First-principles data

β-gallium oxide [C2/m, no. 12], beryllium-silicon pair (Be_{Ga}–Si_{Ga}), charge 0, at a 4-fold site of Ga, C1 symmetry, atom: the defect's Si, with 4 O as neighbours; r²SCAN; on-site force constant along the stiffest axis (all other atoms fixed): 44.4 eV/Å²; second-largest eigenvalue of the single-atom Hessian (all other atoms frozen): 40.8 eV/Å²; minimum principal value of the onsite force-constant tensor Φii (all other atoms clamped): 35.3 eV/Å²
o-hafnium oxide [Pca21, no. 29], oxygen-oxygen pair (O_{i}–O_{i}), charge -4, at a 3-fold site of O, C1 symmetry, atom: the defect's O with the shorter distance to its nearest Hf, with 3 Hf and 4 O as neighbours; r²SCAN; on-site force constant along the stiffest axis (all other atoms fixed): 28.3 eV/Å²; second-largest eigenvalue of the single-atom Hessian (all other atoms frozen): 18.0 eV/Å²; minimum principal value of the onsite force-constant tensor Φii (all other atoms clamped): 10.3 eV/Å²
AlN (aluminum nitride), germanium-nitrogen pair (Ge_{Al}–N_{i}), charge -2, Cs symmetry, atom: the defect's N, with 1 Ge, 4 Al and 3 N as neighbours; r²SCAN; on-site force constant along the stiffest axis (all other atoms fixed): 37.5 eV/Å²; second-largest eigenvalue of the single-atom Hessian (all other atoms frozen): 18.4 eV/Å²; minimum principal value of the onsite force-constant tensor Φii (all other atoms clamped): 13.4 eV/Å²
2H-molybdenum disulfide, nitrogen-nitrogen pair (N_{S}–N_{S}), 2H polytype, at the measured lattice, charge 0, D3h symmetry, atom: the other of the defect's two N, with 1 N and 3 Mo as neighbours; r²SCAN (remark: the structure may be metastable in r2SCAN); on-site force constant along the stiffest axis (all other atoms fixed): 21.0 eV/Å²; second-largest eigenvalue of the single-atom Hessian (all other atoms frozen): 20.9 eV/Å²; minimum principal value of the onsite force-constant tensor Φii (all other atoms clamped): 17.9 eV/Å²
zinc-blende GaAs [F-43m], Zn on Ga's site next to interstitial H, charge 0, C3v symmetry, atom: the defect's H, with 1 As and 1 Zn as neighbours; r²SCAN; on-site force constant along the stiffest axis (all other atoms fixed): 17.8 eV/Å²; second-largest eigenvalue of the single-atom Hessian (all other atoms frozen): 0.51 eV/Å²; minimum principal value of the onsite force-constant tensor Φii (all other atoms clamped): 0.50 eV/Å²; H − D isotopic difference in harmonic zero-point vibrational energy (ZPVE): 53 meV
cubic yttrium oxide, silicon-oxygen pair (Si_{Y}–O_{i}), charge +1, C1 symmetry, atom: the defect's Si, with 4 O as neighbours; r²SCAN; on-site force constant along the stiffest axis (all other atoms fixed): 43.5 eV/Å²; second-largest eigenvalue of the single-atom Hessian (all other atoms frozen): 40.8 eV/Å²; minimum principal value of the onsite force-constant tensor Φii (all other atoms clamped): 27.6 eV/Å²
GaN (gallium nitride), aluminum-vacancy pair (Al_{Ga}–V_{Ga}), charge -3, C1 symmetry, atom: the defect's Al, with 4 N as neighbours; r²SCAN; on-site force constant along the stiffest axis (all other atoms fixed): 28.7 eV/Å²; second-largest eigenvalue of the single-atom Hessian (all other atoms frozen): 20.1 eV/Å²; minimum principal value of the onsite force-constant tensor Φii (all other atoms clamped): 17.8 eV/Å²
HfZrO4 (HZO) [Pc, no. 7], native oxygen interstitial (O_{i}), polar orthorhombic phase, Hf and Zr in alternate (001) planes, charge -2, C1 symmetry, atom: the defect's O, with 3 Zr, 1 Hf and 5 O as neighbours; r²SCAN; on-site force constant along the stiffest axis (all other atoms fixed): 23.8 eV/Å²; second-largest eigenvalue of the single-atom Hessian (all other atoms frozen): 19.0 eV/Å²; minimum principal value of the onsite force-constant tensor Φii (all other atoms clamped): 10.3 eV/Å²
Si (silicon), boron-manganese pair (B_{Si}–Mn_{i}), charge 0, Cs but nearly C3v symmetry, atom: the defect's B, with 4 Si and 1 Mn as neighbours; r²SCAN; on-site force constant along the stiffest axis (all other atoms fixed): 15.5 eV/Å²; second-largest eigenvalue of the single-atom Hessian (all other atoms frozen): 9.25 eV/Å²; minimum principal value of the onsite force-constant tensor Φii (all other atoms clamped): 9.00 eV/Å²
alpha-alumina, silicon-oxygen pair (Si_{Al}–O_{i}), charge -1, C1 symmetry, atom: the defect's O, with 4 Al and 3 O as neighbours; r²SCAN; on-site force constant along the stiffest axis (all other atoms fixed): 32.8 eV/Å²; second-largest eigenvalue of the single-atom Hessian (all other atoms frozen): 20.3 eV/Å²; minimum principal value of the onsite force-constant tensor Φii (all other atoms clamped): 18.5 eV/Å²
Ge (germanium), sulfur-fluorine pair (S_{Ge}–F_{i}), at the measured lattice, charge +1, C3v symmetry, atom: the defect's S, with 4 Ge as neighbours; r²SCAN (remark: the cell may be too small); on-site force constant along the stiffest axis (all other atoms fixed): 6.65 eV/Å²; second-largest eigenvalue of the single-atom Hessian (all other atoms frozen): 6.62 eV/Å²; minimum principal value of the onsite force-constant tensor Φii (all other atoms clamped): 4.64 eV/Å²
GaP (gallium phosphide), cadmium-nitrogen pair (Cd_{Ga}–N_{P}), charge -1, C3v symmetry, atom: the defect's N, with 3 Ga and 1 Cd as neighbours; r²SCAN; on-site force constant along the stiffest axis (all other atoms fixed): 14.2 eV/Å²; second-largest eigenvalue of the single-atom Hessian (all other atoms frozen): 14.2 eV/Å²; minimum principal value of the onsite force-constant tensor Φii (all other atoms clamped): 9.23 eV/Å²
4H-silicon carbide, arsenic-phosphorus pair (As_{Si}–P_{Si}), 4H polytype, charge 0, Cs symmetry, atom: the defect's P, with 4 C as neighbours; r²SCAN (remark: the structure may be metastable in r2SCAN); on-site force constant along the stiffest axis (all other atoms fixed): 41.6 eV/Å²; second-largest eigenvalue of the single-atom Hessian (all other atoms frozen): 30.7 eV/Å²; minimum principal value of the onsite force-constant tensor Φii (all other atoms clamped): 20.3 eV/Å²
2H-tungsten disulfide [P63/mmc, no. 194], carbon-nitrogen pair (C_{S}–N_{S}), 2H polytype, at the measured lattice, charge -1, C3v symmetry, atom: the defect's N, with 1 C and 3 W as neighbours; r²SCAN; on-site force constant along the stiffest axis (all other atoms fixed): 21.4 eV/Å²; second-largest eigenvalue of the single-atom Hessian (all other atoms frozen): 21.2 eV/Å²; minimum principal value of the onsite force-constant tensor Φii (all other atoms clamped): 14.2 eV/Å²
CaF2 [Fm-3m], interstitial H next to interstitial H, charge 0, D3d symmetry, atom: one of the defect's two H, with 1 H and 3 Ca as neighbours; r²SCAN; on-site force constant along the stiffest axis (all other atoms fixed): 39.0 eV/Å²; second-largest eigenvalue of the single-atom Hessian (all other atoms frozen): 1.27 eV/Å²; minimum principal value of the onsite force-constant tensor Φii (all other atoms clamped): 1.18 eV/Å²; H − D isotopic difference in harmonic zero-point vibrational energy (ZPVE): 64 meV
cubic scandium oxide, nitrogen-nitrogen pair (N_{O}–N_{O}), charge +2, C2 symmetry, atom: one of the defect's two N, with 1 N and 3 Sc as neighbours; r²SCAN; on-site force constant along the stiffest axis (all other atoms fixed): 56.5 eV/Å²; second-largest eigenvalue of the single-atom Hessian (all other atoms frozen): 9.89 eV/Å²; minimum principal value of the onsite force-constant tensor Φii (all other atoms clamped): 3.75 eV/Å²